Simulation summary

a-InGaZnO4 obtained at a quenching rate of 270 K ps⁻¹, O atom (bonded to 1 In, 1 Ga and 2 Zn at 1.89 to 2.17 Å), sample 1, generated by quenching, no defect introduced; r²SCAN with semicore states (remark: such values missed their lab check; a learned potential made the glass); ¹⁷O quadrupolar coupling constant C_Q: -2.27 MHz